Computed values

Formula & Symmetry & System & Theory & Remark & Result \\
\hline
elemental silicon & - & Fe$_{Si}$ center, charge +1, spin 3/2, about Cs symmetry, nucleus: Si with 3 Si at 2.32 to 2.37 Å and 1 Fe at 2.39 Å, 2.39 Å from the atom with the most spin, mean of 2 alike & PBEsol on HSE06 geometries & not fully relaxed; another electronic state than HSE06's; may be spin-contaminated; not a gapped ground state in this method; sensitive to the k-mesh; rough, as it's sensitive to the k-mesh; the isotropic part lacks core polarization & Fermi-contact hyperfine coupling a for silicon-29 8.48 MHz; ²⁹Si dipolar hyperfine coupling T (A∥ = a$_{iso}$ + 2T) 0.91 MHz \\
Tc + Pt system (two neutral atoms in free space) & - & lowest-energy electronic solution found, head-on encounter, energy as E$_{CM}$ & scalar-relativistic MP2 & not checked against measurements; lacks spin-orbit coupling, which matters here & closest-approach distance at 30 eV 1.412 Å \\
vacancy of Pd in free-standing monolayer PdS2 (pentagonal) & - & - & hybrid DFT (HSE06) & such values missed their lab check & transition level ε(+1/0) measured from the VBM -0.05 eV; transition level ε(+1/0) measured down from the CBM 2.24 eV; charge-state transition energy E(+1/0) on the absolute vacuum scale -6.25 eV; transition level ε(0/-1) measured from the VBM 1.23 eV; transition level ε(0/-1) measured down from the CBM 0.96 eV; charge-state transition energy E(0/-1) on the absolute vacuum scale -4.98 eV \\
c-[CCCHCHCH]* → CCHCHCHC* on Mo(110) & - & - & optB88-vdW//rev-vdW-DF2 & not checked against measurements & energy of reaction with all species adsorbed separately -0.48 eV \\
hydrogenated amorphous silicon (a-Si:H) containing 10% hydrogen (H$_{12}$Si$_{108}$ supercell) & - & reaction Si-Si + HF → Si-F + H-Si of one molecule with one Si-Si bond, at one 2.43 Å bond picked for a low product, with the attacked Si bonded to 4 Si, and the leaving Si to 4 Si at angles of 62°, 91° and 119° to the bond & r2SCAN on r2SCAN+rVV10 geometries & not checked against measurements; a learned potential made the glass; some cells of the glass have a lower form & ΔE(free molecule + empty glass → pre-reaction complex) 0.08 eV \\
the gas-phase reaction HfF4(OH2) → HfF4 + H2O & - & - & a collision-limit estimate on PBE0-D3(BJ) & not checked against measurements & common logarithm of an upper bound on the high-pressure-limit rate constant in s⁻¹ at 200 °C 8.8; common logarithm of an upper bound on the high-pressure-limit rate constant in s⁻¹ at 300 °C 10.0; common logarithm of an upper bound on the high-pressure-limit rate constant in s⁻¹ at 400 °C 10.9 \\
amorphous oxide with a metal composition of In:Ga:Zn = 1:1:4 & - & O atom (bonded to 1 In and 3 Zn; 2.77 Å from the defect) at an O vacancy holding one H (charge +1; as H on metal; the missing O was bonded to 1 Ga and 3 Zn; nearest metals Ga at 1.7 Å, Zn at 1.9 Å, Zn at 2.5 Å, Zn at 2.6 Å and Zn at 3.2 Å) & HSE06 on r2SCAN geometries & such values missed their lab check; a learned potential made the glass; includes a lasting rearrangement of the glass & ¹⁷O C_Q -2.77 MHz \\
hydroxylated (101) face of α-cristobalite (SiO$_2$) bearing 4.9 Q³ silanols per nm² & - & etch step (*O)3Si(OCH3) + HCl(g) → (*O)3SiCl + CH3OH(g) (HCl replacing OCH3), supercell cross-section 1.63 nm² & r2SCAN+rVV10 & - & final-state length of the newly formed Si–Cl bond 2.04 Å \\
Σ3 (22$\bar{1}$)/(001)[1$\bar{1}$0] asymmetric tilt interface of CsCl-structured RhAl & - & - & LAK + Landauer transport & the same calculation in r2SCAN missed its lab check on pure metals' clean boundaries & RA product 4.10 fΩ m²; mean reflection coefficient for electrons arriving from the (22$\bar{1}$) grain 61.6 %; mean reflection coefficient for electrons arriving from the (001) grain 65.7 %; area-normalized Landauer conductance 0.1554 ×10¹⁵ S/m² \\
the aqueous cleavage of the Sb-O bond of Sb(OH)2-OSb(OH)2 (a cluster model of the native oxide of a III-V compound of Sb) by acid hydrolysis with H3O⁺ & - & 3 further explicit waters, etchant at 1 mol/L, associative path & ωB97M-V/C-PCM//B3LYP-D4 & this method missed its lab check; probably too high, as the hydronium must stay beside the bond & overall free-energy barrier ΔG‡ (25 °C, largest climb from the reactants or any earlier minimum) 33.5 kJ mol⁻¹; log10(k$_{Eyring}$/s⁻¹) per bond at 25 °C with 1 mol/L etchant 6.9 \\
amorphous oxide with a metal composition of In:Ga:Zn = 2:1:3 & - & O atom (bonded to 2 Ga and 1 Zn; 3.14 Å from the defect) at interstitial H (charge +1; as a hydroxyl; nearest metals Zn at 2.3 Å, In at 2.3 Å, Zn at 2.4 Å, Ga at 2.7 Å and Zn at 3.0 Å) & HSE06 on r2SCAN geometries & such values missed their lab check; a learned potential made the glass & ¹⁷O C_Q 4.73 MHz \\
amorphous oxide with a metal composition of In:Ga:Zn = 10:1:1 & - & O atom (bonded to 2 In and 1 Ga; 2.78 Å from the defect) at interstitial H (charge +1; as a hydroxyl; nearest metals In at 2.6 Å, In at 2.6 Å, In at 3.0 Å, In at 3.1 Å and In at 3.2 Å) & HSE06 on r2SCAN geometries & such values missed their lab check; a learned potential made the glass; includes a lasting rearrangement of the glass & ¹⁷O C_Q 4.90 MHz \\
gas-phase reaction InF3 + NH3 → InF2(NH2) + HF & - & - & ωB97M-V//PBE0-D3(BJ) & not checked against measurements & heat of reaction at 298 K (ΔH, negative if exothermic) 25.0 kJ mol⁻¹; ΔG$_r$ at 298 K and 1 bar 23 kJ mol⁻¹; ΔG$_r$ at 500 K and 1 bar 21 kJ mol⁻¹; ΔG$_r$ at 700 K and 1 bar 18 kJ mol⁻¹ \\
short-circuited W(110)/Hf$_{0.5}$Zr$_{0.5}$O$_2$(001)/W(110) capacitor with a polar Pca2_1 film & - & 4 cation planes thick, ordered alloy, bcc W strained to fit the film, abrupt single-domain model, polarization counted from cubic fluorite, at the interface that the polarization points toward & r2SCAN+rVV10 & not checked against measurements & surface density of contacts between the film's O and the electrode's W 8.8 per nm²; min. contact length (film O to electrode W) 2.03 Å; mean interfacial bond length between film O and electrode W 2.10 Å; surface density of contacts between the film's Zr and the electrode's W 15.1 per nm²; min. contact length (film Zr to electrode W) 2.81 Å; mean interfacial bond length between film Zr and electrode W 3.25 Å \\
Ba$_3$Ge$_{16}$Ir$_4$ & I4/mmm & relaxed using the r2SCAN functional & r2SCAN + SOC & - & resistivity–mean free path product for transport along a, constant-λ approximation 27.0 ×10⁻¹⁶ Ω m²; c-axis ρ₀λ figure of merit in the constant-mean-free-path approximation 47.2 ×10⁻¹⁶ Ω m²; resistivity scaling figure of merit ρλ (constant-λ approximation, from orientation-averaged σ) 31.5 ×10⁻¹⁶ Ω m² \\
gas-phase reaction Sn(OtBu)4 → Sn(OtBu)3 + OtBu & - & - & a collision-limit estimate on r2SCAN-D4//PBE0-D3(BJ) & not checked against measurements & common logarithm of an upper bound on the high-pressure-limit rate constant in s⁻¹ at 200 °C -12.0; common logarithm of an upper bound on the high-pressure-limit rate constant in s⁻¹ at 300 °C -6.2; common logarithm of an upper bound on the high-pressure-limit rate constant in s⁻¹ at 400 °C -2.1 \\
α-AlF3(01-12) at its fivefold site & - & reaction Al* + 3 F* + HCl(g) → Al vacancy + AlF2Cl(g) + HF(g) at a top Al atom (originally bonded to 5 F), 1.92 nm² cell & RPBE//r2SCAN+rVV10 & r2SCAN+rVV10 missed its lab check on which materials etch & overall reaction energy per removed atom 3.43 eV \\
Ge:Hf$_{0.5}$Zr$_{0.5}$O$_2$ in the antipolar Pbca phase, 6.25 cation% Ge & - & 0% biaxial strain relative to the polar phase's (111) plane, lowest-energy orientation for this phase, one Hf$_{15}$Zr$_{15}$Ge$_2$O$_{64}$ SQS cell & r2SCAN+rVV10 & - & volume per cation 33.18 Å3; in-plane film stress, averaged over the two in-plane directions (tensile > 0) 2.9 GPa \\
a-InGaZnO$_4$ (low density, 5.24 g/cc) & - & In atom (bonded to 5 O; 3.98 Å from the defect) at an O vacancy (charge +2; the missing O was bonded to 1 Ga and 2 Zn; nearest metals Zn at 1.9 Å, Zn at 2.0 Å, Ga at 2.2 Å, Zn at 3.3 Å and Ga at 3.5 Å) & DFT (r2SCAN) & such values missed their lab check, which had only other elements; a learned potential made the glass & C_Q (e²qQ/h) of ¹¹⁵In -153 MHz; EFG tensor asymmetry 0.73 \\
gas-phase formation of Ir(NH$_2$NH)(CO)$_4$ and H$_2$ from IrH(CO)$_4$ and N$_2$H$_4$ by protonolysis & - & - & ωB97X-D3(BJ) & - & length of the reacting Ir–H bond in the first reactant 1.62 Å; Mayer's bond order for the reacting iridium-hydrogen bond in the first-listed reactant 0.76; q$_{Hirshfeld}$(Ir) in the first reactant -0.02 e; R_H–N (reacting bond in reactant 2) 1.02 Å; H–N Mayer bond order in the second reactant (reacting bond) 0.99 \\
a free-standing (110) film of 16 cation layers cut from polar orthorhombic (Pca21) Hf0.5Zr0.5O2 & - & polar axis c, Hf and Zr in alternate planes, bare & r2SCAN+rVV10 & not checked against measurements; the k-mesh can miss a band edge & ionisation energy (mean of both faces) 5.83 eV; electron affinity averaged over both surfaces 1.83 eV; calculated band gap E$_g$ (counting any surface states) 4.00 eV \\
the gas-phase ion-pair formation e⁻ + Ga(MeCp) → Ga⁺ + MeCp⁻ + e⁻ & - & - & PBE0-D3(BJ)//ωB97X-D3(BJ) & not checked against measurements & reaction threshold energy from thermochemistry at 0 K 7.97 eV \\
anatase-type TiO$_2$–SnO$_2$ superlattice with (100) stacking & - & 1 and 1 cation planes in turn, stress-free, space group Pmma & DFT-PBEsol & not checked against measurements & lowest Γ-point optical phonon frequency (24-atom cell, no LO-TO splitting) 36 cm-1; highest Γ-point optical phonon frequency (24-atom cell, without LO-TO splitting) 784 cm-1 \\
isolated slab with 5 metal-atom layers built from bulk P21/c ZrO$_2$ in the ($\bar{1}$11) orientation & - & pristine surfaces, ε$_{biaxial}$ = -1.5% & LDA on r2SCAN+rVV10 geometries & not checked against measurements & surface energy per unit area (mean of both faces, relative to the equally strained crystal) 1.25 J m⁻²; excess energy over the strain-free bulk monoclinic polymorph (P21/c) 328.7 meV per cation; energy of the equally strained parent crystal relative to the unstrained bulk monoclinic (P21/c) phase -5.9 meV per cation; vacuum-level difference ΔE$_{vac}$ between the two sides (absolute value) 0.00 eV \\
the gas-phase dissociation SnCl3(NMe2) → SnCl2(NMe2) + Cl & - & - & B2GP-PLYP-D3(BJ)//ωB97X-D3(BJ) & not checked against measurements & 0 K bond dissociation energy 3.21 eV \\
α-Al2O3 & R-3c & interstitial C, charge +3, spin 1/2, about C1 symmetry, nucleus: O with 1 C at 1.37 Å and 3 Al at 1.95 to 2.24 Å, 1.37 Å from the atom with the most spin & hybrid DFT (HSE06) & a lower, rearranged state exists & ¹⁷O isotropic hyperfine coupling constant -26.1 MHz; axial component of the ¹⁷O hyperfine tensor, (A∥ − A$_{iso}$)/2 -14.5 MHz; ¹⁷O NQCC -7.84 MHz; asymmetry parameter of the electric-field-gradient (EFG) tensor 0.48; Voronoi spin population of the atom 0.073 electrons; N$_s$↑ − N$_s$↓ in the atom's PAW sphere 0.003 electrons \\
exchange reaction InF$_3$(g) + AlI$_3$(g) → InF$_2$I(g) + AlFI$_2$(g) & - & - & ωB97X-D3(BJ) & - & ΔS of reaction at 1 bar and 298 K 18.3 J/(mol K); ZPE contribution to the enthalpy of reaction 1.2 kJ mol⁻¹ \\
ZB ZnO containing 33.3% calcium (cation basis) & - & σ = 0, single SQS configuration, Zn$_{32}$Ca$_{16}$O$_{48}$ & HSE06 on r2SCAN+rVV10 geometries & not checked against measurements & ΔE relative to wurtzite 45.8 meV per formula unit \\
(100) slab in vacuum with 9 cation layers cleaved from bulk rock-salt GaN (space group Fm-3m) & - & bare surfaces & r2SCAN+rVV10 & not checked against measurements & mean cation–anion bond length in cation layer 1 (numbered from the surface, average of the two faces) 2.100 Å; mean cation–anion bond length in cation layer 2 (numbered from the surface, average of the two faces) 2.110 Å; mean cation–anion bond length in cation layer 3 (numbered from the surface, average of the two faces) 2.108 Å; mean cation–anion bond length in cation layer 4 (numbered from the surface, average of the two faces) 2.109 Å; mean cation–anion bond length in cation layer 5 (numbered from the surface, average of the two faces) 2.109 Å \\
Si2H6 adsorbed on bare W(110) & - & coverage 0.88 per nm², intact & r2SCAN+rVV10 & partly dissociated, with a bond stretched by over 18%; at best metastable, as a reacted form is lower in r2SCAN+rVV10 & minimum Si-W distance between adsorbate Si and surface W 2.47 Å; minimum H-W distance between adsorbate H and surface W 1.81 Å; maximum adsorption-induced Si–Si bond length change 0.565 Å; largest change in Si-H bond length on adsorption 0.284 Å \\
gaseous Mo(EtCp)2 & - & name: bis(ethylcyclopentadienyl)molybdenum & PBE0-D3(BJ)//ωB97X-D3(BJ) & - & ionisation energy (vertical) 5.69 eV; adiabatic ionization energy (AIE) 5.59 eV \\
gas-phase oxidative addition CoCp(CO) + SiH4 → CoH(SiH3)Cp(CO) & - & - & ωB97X-D3(BJ) & - & q$_{Hirshfeld}$(Co) in the first reactant 0.15 e; R_Si–H (reacting bond in reactant 2) 1.48 Å; Si–H Mayer bond order in the second reactant (reacting bond) 0.96; Hirshfeld charge on Si in the second reactant 0.29 e \\